MnCo4Ru2B5 (P-3m1)
functional: DFT (r2SCAN)
mean atomic volume: 9.5 Å³ per atom

CuMnO3 (Imm2)
functional: r2SCAN+U
mean atomic volume: 9.3 Å³ per atom